First-principles data

bare Pd(111), surface Pd atom (bonded to 2 H and 9 Pd; 0.1 Å above the adsorbate-free surface's top heavy atom) beside reacted H2 (split into 2 × H (on Pd)), coverage 0.95 per nm² / r2SCAN ΔSCF on r2SCAN+rVV10 geometries (remark: other products may be lower) / Pd 3d5/2 BE (vs. E_F, one-point calibration to experiment): 335.28 eV / Pd 3d5/2 binding energy shift relative to the substrate peak: 0.19 eV / Pd 3d5/2 initial-state shift vs. the substrate line: -0.17 eV / Pd 3d5/2 core-level shift from the substrate line (final-state part only): 0.36 eV